Computed values

Calculations on orthorhombic Al₄Ga₂Sb₃As₃ (space group Pmm2) with revTPSS yield a theoretical minimum direct band gap of 0.852 eV.